Computed values

Si3N4 (silicon nitride) in No. 176, migration of the arsenic interstitial, β-phase, q = -1 / HSE / migration energy along [0 0 1]: 0.36 eV
ZrO2, Zn migration by the interstitial mechanism, monoclinic, charge 0 / RPA+ on HSE06's orbitals (remark: this method missed its lab check) / energy barrier E_mig for migration at least along [0 1 0]: 2.79 eV
C, Zn migration by the interstitial mechanism, diamond-cubic, charge +2 / RPA+ on r²SCAN's orbitals / 3D migration barrier: 0.90 eV
weberite (Na2MgAlF7), fluorine vacancy (V_F) diffusion, ion charge: -1, path: the easiest / r²SCAN on a learned potential's paths / migration barrier E_m: 0.40 eV
Ba2Sr2Bi2O in No. 139, barium vacancy (V_Ba) diffusion, ion charge: 2, path: the easiest / HSE06 on a learned potential's paths / migration barrier E_m: 1.01 eV
HfO2 (hafnium dioxide) in No. 29, hafnium-vacancy-assisted migration of hafnium-site tungsten, polar orthorhombic, q = -2 / HSE / migration energy along [1 0 0]: 2.96 eV / highest transition-state energy among solute hops: 2.69 eV
C14 CaMg2, magnesium vacancy (V_Mg) diffusion, path: the easiest / r²SCAN on a learned potential's paths / migration barrier E_m: 0.56 eV
Ga2O3 (gallia) in No. 12, migration of the manganese interstitial, β-phase, q = +3, unpaired electrons: 4 / r²SCAN / migration energy along [0 1 0]: 0.60 eV / upper bound to the energy barrier for migration in three dimensions: 1.31 eV
Sc2O3, N migration by the vacancy mechanism, bixbyite, on O's site, paired with a vacancy of O, charge +1 / RPA+ on HSE06's orbitals (remark: this method missed its lab check) / 3D migration barrier: 1.69 eV
ZnInGaO4 (indium gallium zinc oxide) in No. 160, zinc vacancy (V_Zn) diffusion, ion charge: 2, path: the easiest / r²SCAN on a learned potential's paths / migration barrier E_m: 1.12 eV
PbZrO3 (lead zirconium oxide) in No. 55, lead vacancy (V_Pb) diffusion, ion charge: 2, path: the easiest / HSE06 on a learned potential's paths / migration barrier E_m: 2.77 eV
BAs (boron arsenide), migration of the molybdenum interstitial, zinc-blende, q = 0 / CCSD(T) embedded in RPA+ (remark: In r2SCAN the search met a form with two or more host atoms on other elements' sites, 2.7 eV under the path's top; r2SCAN's value in the smaller cell, where this and the later corrections are taken, differs from the larger cell's by 0.26 eV; The region's orbitals weren't clearly set apart from the rest in both structures, so the two regions may not be alike; this method missed its lab check) / 3D migration barrier: 3.64 eV
ZnSe (zinc(II) selenide), migration of the germanium interstitial, q = 0 / r²SCAN / 3D migration barrier: 0.57 eV
TiO2 (titania) in No. 141, migration of the indium interstitial, anatase, q = +3 / HSE / 3D migration barrier: 1.04 eV
Ru (ruthenium metal), ruthenium-vacancy-assisted migration of ruthenium-site indium / r²SCAN / 3D migration barrier: 2.58 eV / highest transition-state energy among solute hops: 0.92 eV / E_a for diffusion: 4.89 eV / vacancy formation energy: 2.89 eV / solute-vacancy binding energy (positive = attractive): 0.57 eV
Al2O3 (aluminium oxide) in No. 167, migration of the gold interstitial, corundum, q = -1 / HSE (remark: In r2SCAN a form with the displaced host atom further from the guest, or the host further rearranged, lies up to 0.1 eV below the lowest compact form) / 3D migration barrier: 1.14 eV
Y2O3 (yttrium(III) oxide) in No. 206, migration of the gold interstitial, bixbyite, q = -1 / HSE / 3D migration barrier: 1.66 eV
SrTiO3 (strontium titanium oxide), strontium vacancy (V_Sr) diffusion, tetragonal, q = -2 / RPA+ on r²SCAN's orbitals (remark: In 80 sites r2SCAN's value is 4.21 eV, so it may not be converged with the cell's size; not checked against measurements) / migration energy for a single jump over the shortest distance (3.90 Å): 4.08 eV
CaF2 (calcium fluoride), migration of the copper interstitial, fluorite-type, q = +2, unpaired electrons: 1 / RPA+ on r²SCAN's orbitals (remark: this method missed its lab check) / 3D migration barrier: 2.18 eV
InGaAs2, F migration by the interstitial mechanism, ordered zinc-blende, charge -1 / r²SCAN (remark: The lowest form's or the saddle's largest moves, in the smaller cell and then in HSE06, add up to over 0.8 Å, so HSE06's value is less sure; not checked against measurements) / migration barrier in the (0 0 1) plane: 0.67 eV
GaAs, Ge migration by the vacancy mechanism, zinc-blende, on Ga's site, paired with a vacancy of Ga, charge -2 / RPA+ on r²SCAN's orbitals (remark: r2SCAN's gap at that k-point is only 0.18 eV in one structure, and the RPA is unsure at small gaps; r2SCAN's own value at that k-point differs by 0.34 eV from that with the cell's usual sampling, so the defect's levels disperse or its state differs; this method missed its lab check) / 3D migration barrier: 2.38 eV
AlAs, C migration by the interstitial mechanism, zinc-blende, charge -2 / HSE / 3D migration barrier: 1.01 eV
Ta4C3N in Pm-3m, N migration by the interstitial mechanism, path: the easiest / r²SCAN on a learned potential's paths / migration barrier E_m: 1.17 eV
Ag in Fm-3m, Mo migration by the vacancy mechanism, fcc, on Ag's site, paired with a vacancy of Ag / r²SCAN / 3D migration barrier: 0.81 eV / highest transition-state energy among solute hops: 0.81 eV / E_a for diffusion: 1.66 eV / vacancy formation energy: 0.86 eV / solute-vacancy binding energy (positive = attractive): 0.01 eV